Calculated properties

WNi3 (I4/mmm)
functional: r2SCAN
density: 12.90 g/cm³
mean distance to the nearest neighbour: 2.510 Å
lattice constant a: 3.549 Å
lattice constant c: 7.358 Å
mean distance from the W site to its 12 nearest neighbours: 2.541 Å

tetragonal CaLiPb (#139)
functional: r2SCAN
density: 5.200 g/cm³
mean distance to the nearest neighbour: 3.002 Å
lattice constant a: 4.681 Å
lattice constant c: 14.82 Å
mean distance from the Pb site to its 9 nearest neighbours: 3.146 Å

tetragonal Co₂Ni₂GeTi (#99)
functional: PBEsol
density: 8.243 g/cm³
mean distance to the nearest neighbour: 2.309 Å
lattice constant a: 3.484 Å
lattice constant c: 5.903 Å
mean distance from the Ti site to its 9 nearest neighbours: 2.557 Å

tetragonal iridium (Ir) (#139)
functional: r2SCAN
density: 21.77 g/cm³
mean distance to the nearest neighbour: 2.647 Å
lattice constant a: 3.329 Å
lattice constant c: 2.647 Å
mean distance from the Ir site to its 10 nearest neighbours: 2.690 Å
expt.: Ir (Fm-3m): density = 22.4 g/cm³ (from specific gravity)

CuGaSe2 (P63/mmc)
functional: r2SCAN
density: 5.321 g/cm³
mean distance to the nearest neighbour: 2.334 Å
lattice constant a: 3.804 Å
lattice constant c: 14.51 Å
mean distance from the Se site to its 4 nearest neighbours: 2.507 Å
expt.: CuGaSe2 (chalcopyrite, I-42d): density = 5.56 g/cm³

tetragonal SrGeSSe (#123)
functional: r2SCAN
density: 4.374 g/cm³
mean distance to the nearest neighbour: 2.903 Å
lattice constant a: 4.212 Å
lattice constant c: 5.806 Å
mean distance from the Ge site to its 6 nearest neighbours: 2.953 Å

L12 ZrIr₃
functional: r2SCAN
density: 17.93 g/cm³
mean distance to the nearest neighbour: 2.796 Å
lattice constant a: 3.955 Å
mean distance from the Zr site to its 12 nearest neighbours: 2.796 Å
expt.: a = 3.943 Å (Cu3Au type)

trigonal ZrSnPtS₆ (#156)
functional: r2SCAN+D3(BJ)
density: 5.158 g/cm³
mean distance to the nearest neighbour: 2.505 Å
lattice constant a: 3.620 Å
lattice constant c: 16.95 Å
mean distance from the Zr site to its 6 nearest neighbours: 2.552 Å

tetragonal Li₂BaSrSb₂ (#115)
functional: r2SCAN
density: 3.680 g/cm³
mean distance to the nearest neighbour: 3.265 Å
lattice constant a: 5.359 Å
lattice constant c: 7.579 Å
mean distance from the Li site to its 4 nearest neighbours: 3.283 Å

monoclinic HgSbOSe (#5)
functional: PBEsol
density: 8.227 g/cm³
mean distance to the nearest neighbour: 2.331 Å
lattice constant a: 5.421 Å
lattice constant b: 5.466 Å
lattice constant c: 11.64 Å
β of the conventional cell: 102.5 °

orthorhombic tungsten mononitride (WN) (#62)
functional: PBEsol
density: 16.43 g/cm³
mean distance to the nearest neighbour: 2.158 Å
lattice constant a: 5.742 Å
lattice constant b: 2.831 Å
lattice constant c: 4.921 Å
shortest distance from W to another atom: 2.158 Å
expt.: WN (phase not stated): density = 15.94 g/cm³

tetragonal W₂NbRu₂Cu (#99)
functional: PBEsol
density: 13.81 g/cm³
mean distance to the nearest neighbour: 2.703 Å
lattice constant a: 2.764 Å
lattice constant c: 11.43 Å
mean distance from the W site to its first shell of neighbours: 2.815 Å

rhombohedral Ge₃Sc₂Se₂Te₄ (#160)
functional: r2SCAN+rVV10
density: 5.497 g/cm³
mean distance to the nearest neighbour: 2.754 Å
lattice constant a: 3.985 Å
lattice constant c: 64.33 Å
mean distance from the Sc site to its 6 nearest neighbours: 2.903 Å

monoclinic Al₂TeS₂ (#9)
functional: r2SCAN
density: 3.300 g/cm³
mean distance to the nearest neighbour: 2.352 Å
lattice constant a: 6.826 Å
lattice constant b: 11.83 Å
lattice constant c: 6.497 Å
β of the conventional cell: 109.5 °

ZnBiAsSe (R3m)
functional: r2SCAN
density: 5.992 g/cm³
mean distance to the nearest neighbour: 2.549 Å
lattice constant a: 4.033 Å
lattice constant c: 25.27 Å
mean distance from the Bi site to its 4 nearest neighbours: 2.996 Å

cubic WRu₂Ga (#225)
functional: r2SCAN
density: 13.33 g/cm³
mean distance to the nearest neighbour: 2.642 Å
lattice constant a: 6.101 Å
mean distance from the Ga site to its 8 nearest neighbours: 2.642 Å

rhombohedral In₄PNSb₂ (#160)
functional: r2SCAN
density: 5.663 g/cm³
mean distance to the nearest neighbour: 2.518 Å
lattice constant a: 4.232 Å
lattice constant c: 42.42 Å
mean distance from the N site to its 4 nearest neighbours: 2.401 Å

tetragonal La₃YO₄Br₂I₂ (#107)
functional: r2SCAN+D3(BJ)
density: 5.784 g/cm³
mean distance to the nearest neighbour: 2.640 Å
lattice constant a: 5.755 Å
lattice constant c: 17.04 Å
mean distance from Y to its 4 nearest neighbours: 2.239 Å
mean distance from La to its 4 nearest neighbours: 2.387 Å

tetragonal MgPd₂Ga (#123)
functional: PBEsol
density: 8.652 g/cm³
mean distance to the nearest neighbour: 2.687 Å
lattice constant a: 4.162 Å
lattice constant c: 3.400 Å
mean distance from the Pd site to its 12 nearest neighbours: 2.772 Å

orthorhombic yttrium niobate (YNbO₄) (#63)
functional: r2SCAN
density: 4.190 g/cm³
mean distance to the nearest neighbour: 1.908 Å
lattice constant a: 6.124 Å
lattice constant b: 8.952 Å
lattice constant c: 7.108 Å
mean distance from the Y site to its 6 nearest neighbours: 2.280 Å
expt.: YNbO4 (C2/c): density = 5.52 g/cm³

orthorhombic ScCo₂B₂ (#70)
functional: r2SCAN
density: 5.561 g/cm³
mean distance to the nearest neighbour: 2.053 Å
lattice constant a: 5.273 Å
lattice constant b: 8.346 Å
lattice constant c: 10.01 Å
mean distance from the Sc site to its 18 nearest neighbours: 2.875 Å

monoclinic Y₄Si₃Ge₅ (#5)
functional: r2SCAN
density: 5.351 g/cm³
mean distance to the nearest neighbour: 2.641 Å
lattice constant a: 5.586 Å
lattice constant b: 15.97 Å
lattice constant c: 5.589 Å
β of the conventional cell: 90.11 °

Sc2InAlGaN5 (Cm)
functional: r2SCAN
density: 5.777 g/cm³
mean distance to the nearest neighbour: 2.118 Å
lattice constant a: 10.23 Å
lattice constant b: 3.132 Å
lattice constant c: 7.661 Å
β of the conventional cell: 119.6 °

tetragonal RbK₃In₄Pb₂Sn₂ (#107)
functional: r2SCAN
density: 5.215 g/cm³
mean distance to the nearest neighbour: 3.250 Å
lattice constant a: 6.940 Å
lattice constant c: 17.37 Å
mean distance from Rb to its 9 nearest neighbours: 3.773 Å
mean distance from K to its 9 nearest neighbours: 3.741 Å